Simulation summary

PBEsol run on ordered CsSn0.5Ge0.5Br0.5Cl2.5 (Pmmm, No. 47) finished: mean bond length at the Cl site for 2-fold coordination = 2.697 Å
PBE+D3(BJ) run on ordered Hf0.5Ti0.5NBr0.5Cl0.5 (Pm, No. 6) finished: mean bond length at the Cl site for 2-fold coordination = 2.537 Å, mean bond length at the Br site for 2-fold coordination = 2.658 Å
PBE run on In2H2Cl3F (Fmmm, No. 69) finished: mean bond length at the Cl site for 2-fold coordination = 2.565 Å
PBEsol run on Li2H4O2BrCl (P21/m) finished: mean bond length at the Cl site for 2-fold coordination = 2.157 Å, mean bond length at the Br site for 2-fold coordination = 2.240 Å
PBEsol run on In4N3BrCl2 (Cm, No. 8) finished: mean bond length at the Cl site for 2-fold coordination = 2.619 Å, mean bond length at the Br site for 2-fold coordination = 2.848 Å
PBE run on Sc2PBr2Cl (Pmmm) finished: mean bond length at the Cl site for 2-fold coordination = 2.586 Å
PBEsol run on ordered CsSn0.5Ge0.5Br1.5Cl1.5 (Pmmm, No. 47) finished: mean bond length at the Cl site for 2-fold coordination = 2.701 Å
r2SCAN run on CdPbCs2Br3Cl3 (Pmmm, No. 47) finished: mean bond length at the Cl site for 2-fold coordination = 2.742 Å